Calculated properties

Formula	Space group	Case	Method	Remark	Solute-vacancy binding energy (positive if they attract) [eV]
ScAl	Pm-3m	Mo migration by the vacancy mechanism, starting from Mo on Sc's site and a vacancy of Sc, whose lowest pair has Mo moved to Al's site	optB86b-vdW on r2SCAN geometries	not checked against measurements; the host rearranges differently round the pair and the lone vacancy	0.61
Nb4N3	I4/mmm	Bi migration by the vacancy mechanism, on Nb's site, paired with a vacancy of Nb	optB86b-vdW on r2SCAN geometries	not checked against measurements; the host rearranges differently round the pair and the lone vacancy	2.01
niobium diboride	#191	vacancy-mediated migration of Mg, on the Nb sublattice, in a pair with one Nb vacancy	PBEsol on r2SCAN geometries	not checked against measurements	0.03
zirconium(IV) carbide	#225	vacancy-mediated migration of Na, on the Zr sublattice, in a pair with one Zr vacancy	PBEsol on r2SCAN geometries	not checked against measurements	3.56